Computed values

Crystal, Symmetry, Case, Method, Remark, Substitution energy [eV]
tetragonal AgHg2InTe4, "I-42m, tetragonal", "iodine atom occupying a tellurium lattice site, 1 in 16", HSE06, doubtful, 0.62
Ni2O4Si spinel, -, "iridium atom occupying a silicon lattice site, 1 in 4", PBEsol, doubtful, 7.79
rutile VO2, P42/mnm, "S substituting for O, 1 in 16", HSE06, doubtful: it includes the strain energy of another functional's geometry, 2.00
galena (PbS), -, "arsenic atom occupying a lead lattice site, 1 in 16", LDA, doubtful: it includes the strain energy of another functional's geometry, 1.78